We ran HSE06 on the Ga–Cr complex (Ga_Si–Crᵢ) in diamond cubic silicon (charge 0, spin 5/2, about C3v symmetry, nucleus: Si with 3 Si at 2.34 to 2.39 Å, 1 Ga at 2.47 Å and 1 Cr at 2.74 Å, 2.74 Å from the atom with the most spin, mean of 3 alike) and found that its Voronoi spin population of the atom is 0.054 electrons, its integrated s spin density inside the atomic PAW sphere is -0.001 electrons, its atomic p spin population ρp (PAW sphere) is 0.008 electrons and its d contribution to the site's PAW-sphere spin magnetisation is 0.004 electrons.
When an In atom (bonded to 5 O; 3.84 Å from the defect) at an O vacancy holding one H (charge -1; as H on metal; the missing O was bonded to 3 In and 1 Ga; nearest metals Ga at 1.8 Å, In at 2.2 Å, In at 2.4 Å, In at 2.7 Å and Ga at 2.8 Å) in a-In-Ga-O (cation ratio In:Ga = 1:2) is calculated with HSE06 on r2SCAN geometries (remark: such values missed their lab check, which had only other elements; a learned potential made the glass; metals trap two of the electrons, and in HSE06 such forms are almost never as stable as charge +1; includes a lasting rearrangement of the glass; the sign means little, as η is near 1), the ¹¹⁵In quadrupole coupling C_Q (eQV_zz/h) is 152 MHz.
We ran r2SCAN+rVV10 on the band of the antisymmetric deformation of CH3 bonded to Al and Ir (the higher in wavenumber of 2 such; one mode per cell) at the reacting site before the step Cl* + AlMe2* → AlMe2Cl (earlier: AlMe2Cl monomer dissociates at its bond to Cl) on adsorbate-free Ir(111) (1.0 nm² cell) (remark: not checked against measurements) and found that its absolute IR intensity A per cell (E-field perpendicular to the surface) is 0.1 km/mol.
When the gas-phase reaction In(SiCl3)Cl2 → InCl2 + SiCl3 is calculated with a collision-limit estimate on r2SCAN-D4//PBE0-D3(BJ) (remark: not checked against measurements), the log10 k∞ (s⁻¹), upper bound, 300 °C is -1.0 and the log10 k∞ (s⁻¹), upper bound, 400 °C is 2.0.